Calculated properties

compound & system & theory & remark & result \\
\hline
F-covered GaN(10$\bar{1}$0) at a coverage of 12.2 F atoms/nm², starting from the clean surface & 0.99 nm² surface cell & r2SCAN+rVV10 & a rebuilt layer, which a real surface needn't reach; from a provisional projection & mean ICOHP per F-Ga bond, added F with 2 Ga neighbors -4.41 eV; ICOBI bond index of the F–Ga bonds, averaged over added F with Ga coordination number 2 0.38 \\
hydroxyl-covered β-Ga$_2$O$_3$(010) (terminal OH: 5.8/nm², bridging OH: 5.8/nm²) after an uptake of 0.7 HF/nm² & 1.37 nm² surface cell & r2SCAN+rVV10 & from a provisional projection & mean ICOHP per F-Ga bond, added F with 1 Ga neighbors -5.92 eV; ICOBI bond index of the F–Ga bonds, averaged over added F with Ga coordination number 1 0.51 \\